Simulation summary

compound & system & method & remark & mean ICOHP of the intact back bonds to Pd before the modification (surface Pd bonded to 1 Cl of the added atoms) [eV] & mean ICOHP of the intact back bonds to Pd after the modification (surface Pd bonded to 1 Cl of the added atoms) [eV] \\
\hline
initially bare Pd(111), after adsorbing 7.6 Cl per nm² & 0.79 nm² cell & r2SCAN+rVV10 & from a provisional projection; its electronic state is in doubt; r2SCAN+rVV10's magnetism here may be an artefact & -0.91 & -0.84 \\